Computed values

Compound & Symmetry & Method & Formation energy [eV per atom] \\
\hline
CrO & No. 59 & r²SCAN+U & -1.74 \\